Calculated properties

crystal, symmetry, functional, remark, energy of mixing from Ba3Sc2S6 and Sr3Sc2S6 in the Fmmm structure [meV/atom]
Ba2SrSc2S6, I4mm, DFT (PBE), doubtful: it includes the strain energy of another functional's geometry, 10.55